First-principles data

compound & space group & method & formation energy [eV/atom] \\
\hline
Pt4Zn & I4/m & DFT-PBEsol & -0.22 \\
tetragonal BeAl2SiAs4 & I-42m, tetragonal & DFT-PBEsol & -0.30 \\